GaTi8Sb2 in C2/m | r²SCAN | calculated electronic band gap 0.00 eV
AlCd2NaO4 in I-42m | r²SCAN | dNN(Al–O) 1.77 angstrom | dNN(Cd–O) 2.19 angstrom | dNN(Na–O) 2.34 angstrom
C17H16ClN3O2 in P-1 | r²SCAN+rVV10 | cell volume per atom 9.5 Å³/atom
NpAg2BaBr8 in P-1 | r²SCAN+rVV10 shifted to the HSE06 gap | refractive index at 589 nm in a direction 29° from the b axis 2.01 | 589 nm refractive index for polarization 35° off the c-axis 2.10 | refractive index at 589 nm in a direction 40° from the a axis 2.24
LuTeCl in Pmmn | r²SCAN+rVV10 | occupied Te 5p band center relative to the valence band maximum -2.24 eV | occupation n_3p per Cl atom 5.4 | occupied Cl 3p band center relative to the valence band maximum -4.43 eV
TiNa2K3F9 in P-3m1 | r²SCAN | mn* parallel to the (001) plane 35 m_0
Ni3Nb2S8 in Pbam | r²SCAN | Pugh's ratio B/G 1.19 | longitudinal wave velocity 4.30 km/s | shear wave velocity 2.71 km/s | Debye velocity 2.98 km/s | θ_Debye 333 K | κL,min 0.76 W/m·K
copper(II) tantalate in Pmmm | r²SCAN | dNN(Ta–O) 1.92 angstrom | dNN(Cu–O) 1.95 angstrom
Rh2PdCs2S4 in Fmmm | HSE | calculated min. direct gap 1.28 eV
C16H13N3 in P-1 | r²SCAN+rVV10 | effective mass of electrons 14.00 m_0
SnCrRb2Br6 in I4/mmm | HSE | calculated min. direct gap 0.77 eV
In3Pt4YSr2 in P-4m2 | r²SCAN | Im ε_inter at ħω = 0.5 eV 70 | Im ε_inter at ħω = 0.75 eV 46 | Im ε_inter at ħω = 1 eV 29 | Im ε_inter at ħω = 1.25 eV 23 | Im ε_inter at ħω = 1.5 eV 22 | Im ε_inter at ħω = 2 eV 9.9
RhRu5Sc6 in Immm | r²SCAN | cell volume per atom 16.3 Å³/atom
Y2Pd3GaAl4 in P-4m2 | r²SCAN | dNN(Pd–Al) 2.43 angstrom | dNN(Ga–Al) 2.55 angstrom | dNN(Y–Al) 3.19 angstrom
Pt3CaO6 in Cmmm | r²SCAN | effective mass of electrons 2.20 m_0
NbAg2CsBr8 in P-1 | r²SCAN+rVV10 | ΔE_hull 79 meV atom⁻¹ | crystal binding energy relative to isolated atoms 3.10 eV per atom | calculated density 4.49 g/cc
Zn6Mo in Fm-3m | r²SCAN | modulus of rigidity (G) 51.8 GPa | E 134 GPa | transverse contraction ratio 0.29 | calculated density 7.33 g/cc | bulk modulus −V(∂P/∂V) 109 GPa | universal anisotropy index A^U 1.2
MoZrScO6 in P42nm | r²SCAN+U | effective mass of holes in the a–b plane 12 m_0 | hole effective mass along c 12 m_0
Mn4YLa3Si4 in P4mm | r²SCAN | magnetic moment per atom 0.00 μ_B/atom
AuV3C in Pm-3m | r²SCAN | modulus of rigidity (G) 128 GPa | E 315 GPa | transverse contraction ratio 0.23 | calculated density 9.30 g/cc | bulk modulus −V(∂P/∂V) 193 GPa | universal anisotropy index A^U 0.18
Rh6V5Si in Immm | r²SCAN | plasma frequency ωp 1.85 eV | rms electron group velocity at EF 2.32 ×10⁵ m/s | resistivity–mean free path product (ρλ) 38.1 ×10⁻¹⁶ Ω m² | minimum plasma energy ħω_p 1.23 eV | largest intraband plasma frequency 2.25 eV | ρλ product along the best axis 24.5 ×10⁻¹⁶ Ω m²
CrP4O11 in P-1 | r²SCAN+U | dNN(P–O) 1.45 angstrom | dNN(Cr–O) 2.02 angstrom
Ta7Bi9Sr3SiO36 in P1 | r²SCAN | average Bader volume of Sr 14.9 Å3 | average Bader volume of Bi 18.9 Å3 | average Bader volume of Ta 9.1 Å3 | average Bader volume of Si 2.8 Å3 | average Bader volume of O 13.2 Å3
Al4CoFeY2 in Amm2 | r²SCAN | N_4d(EF) of Y in states/(eV·Y atom) 0.76 | N_3d(EF) of Fe in states/(eV·Fe atom) 0.90 | N_3d(EF) of Co in states/(eV·Co atom) 1.08 | N_3p(EF) of Al in states/(eV·Al atom) 0.38